First-principles data

Formula  Space group  Case  Theory  Remark  W_sep(with Ag) − W_sep(pure) per Ag atom for rigid cleavage [eV]  Maximum traction under rigid separation [GPa]  Relative change in peak traction with respect to the pure crystal [%]
copper  Fm-3m  (111) cleavage with Ag replacing Cu atoms at the fracture plane, 6.03 Ag per nm² or 1 per 3 primitive cells of the plane, neutral cell, cut between atomic planes 2.06 Å apart  r²SCAN  not checked against measurements  -0.43  19.0  -14.2